DFT (PBEsol) run on LiScSn2O6 (R3), with the lattice vectors of LiAlSn2O6 (remark: without LO-TO splitting) finished: top zone-centre optical mode = 732 cm-1
DFT (r2SCAN) run on CdMoF6 (R-3) (remark: without LO-TO splitting) finished: top zone-centre optical mode = 624 cm-1
MACE-MPA-0 (machine-learned potential) run on TiW3 (P2/m) finished: average volume per atom = 16 Å3/atom
r2SCAN+rVV10 run on RbNaI2O6 (Pm) finished: formation energy = -1.1 eV/atom
DFT (PBEsol) run on In3GaSb4 (I-42m) finished: bulk modulus = 45 GPa
hybrid DFT (HSE06) run on Co2CuAl3 (Cmmm) finished: electronic density of states near the Fermi level (within about 0.2 eV) = 0.420 states/eV per atom
DFT (r2SCAN) run on Ni2AuIn (P4/mmm) (remark: doubtful) finished: mean Fermi velocity ⟨v_F⟩ = 4.012 10⁵ m/s
DFT (PBEsol) run on NaAgCdGeSe4 (I-4), +1% [100] uniaxial strain finished: computed energy gap = 0.7 eV
PBE0 run on Sr2AsBr (R-3m) finished: computed E_g (direct) = 2.711 eV
optB86b-vdW run on Ag2PdSn (Amm2) (remark: doubtful: it includes the strain energy of another functional's geometry) finished: formation energy = 0.0 eV/atom
hybrid DFT (HSE06) run on SnB2ZrS3O3 (P1) finished: transverse acoustic velocity v_T in polycrystalline form = 2.340 km s⁻¹, Debye temperature from elastic constants = 295.3 K
DFT (r2SCAN) run on Hg3Al3S3I2Br (P31m) finished: longitudinal sound speed in the polycrystalline material = 2.479 km s⁻¹, transverse acoustic velocity v_T in polycrystalline form = 1.386 km s⁻¹, Debye temperature from elastic constants = 148.3 K